Computed values

[MACE-MPA-0+D3(BJ) (machine-learned potential)] CaCdO2 (space group P4/mmm), neutral O-site vacancy (next to 4 Ca and 2 Cd), 32-atom cell, from the pure elements: formation energy = 5.22 eV